crystal, system, method, remark, impurity segregation energy with respect to the substitutional position in bulk Mo (negative = attractive) [eV]
Fe at the Mo Σ3 (111) symmetric tilt GB with [11̄0] tilt axis (bcc), "Mo-site substitution at the loosest site, GB area per solute 0.69 nm²", DFT-r2SCAN, this method missed its lab check, -0.11